Calculated properties

[PBEsol] Ba2IrO4 (I4/mmm), (001) surface: vacuum work function = 1.97 eV
[r2SCAN] Ni3Si (I-4), (100) surface, no spin: vacuum work function = 4.91 eV
[r2SCAN] Nb6Zn7 (01-18) surface (R-3m): vacuum work function = 4.27 eV
[r2SCAN] Co3Ti2Zr (213) surface (P4/mmm): vacuum work function = 3.59 eV
[r²SCAN+rVV10] Laves phase Bi2Cs (110) surface: vacuum work function = 3.14 eV
[r2SCAN] B33 HfPt (Cmcm), (111) surface: vacuum work function = 4.13 eV
[r2SCAN] GdPd5 (Cmmm), (131) surface: vacuum work function = 4.31 eV
[r²SCAN+rVV10] cerium tetraboride (CeB4) (P4/mbm), (201) surface plane: vacuum work function = 3.38 eV
[r2SCAN] Nb7Rh6 (10-17) surface (R-3m): vacuum work function = 4.21 eV
[PBEsol] RhTa (101) surface (P4/mmm): vacuum work function = 4.53 eV
[r2SCAN] Al2FeHf2V (010) surface (Cmcm): vacuum work function = 3.93 eV
[r2SCAN] AgLa4Te3 (10-1) surface (P2/c): vacuum work function = 2.87 eV
[LDA] FeSi-type AlPt (100) surface: vacuum work function = 4.69 eV
[r²SCAN+rVV10] Au6InAl2 (I4/mmm), (110) surface: vacuum work function = 4.82 eV
[r2SCAN] YIr3 (R-3m), (11-26) surface: vacuum work function = 4.35 eV
[r2SCAN] AlTi2 (111) surface (I4/mcm): vacuum work function = 3.63 eV
[r2SCAN] GaGeSr (11-28) surface (P63/mmc): vacuum work function = 3.47 eV
[PBEsol] ZrRuSi (P-62m), (10-11) surface: vacuum work function = 3.71 eV
[r2SCAN] Pd5Pt3 (R-3m), (11-20) surface: vacuum work function = 5.03 eV
[r2SCAN] GaNZr3 (011) surface (Cmcm): vacuum work function = 3.60 eV
[r2SCAN] Lu2Rh3Ge (R-3m), (11-23) surface: vacuum work function = 3.94 eV
[r2SCAN] Ge2Hf2Zr (310) surface (P4/mbm): vacuum work function = 3.89 eV
[r²SCAN+rVV10] NiTe2Zr (010) surface (Cmce), NSP calculation: vacuum work function = 4.84 eV
[r2SCAN] ordered V3Ge0.5Si0.5 (201) surface (Pm-3): vacuum work function = 4.35 eV
[r2SCAN] BCo4La (11-22) surface (P6/mmm): vacuum work function = 3.36 eV
[r2SCAN] Hf2NTi (010) surface (Immm): vacuum work function = 3.41 eV
[r2SCAN] AlB2-type tantalum diboride (10-11) surface (P6/mmm): vacuum work function = 4.43 eV; vs measured: TaB2 (P6/mmm): work function 4.09 eV (298 K)
[r2SCAN] Nb2NiP (012) surface (P21/m), NSP calculation: vacuum work function = 4.29 eV
[r2SCAN] L12 niobium trialuminide (111) surface: vacuum work function = 4.50 eV; vs measured: NbAl3 (I4/mmm): work function 3.42 eV
[r²SCAN+rVV10] GeLuRh (101) surface (Pnma): vacuum work function = 3.35 eV
[r2SCAN] Ag5Na (10-10) surface (P6/mmm): vacuum work function = 3.17 eV
[r2SCAN] AgLa2N (041) surface (Cmcm): vacuum work function = 2.94 eV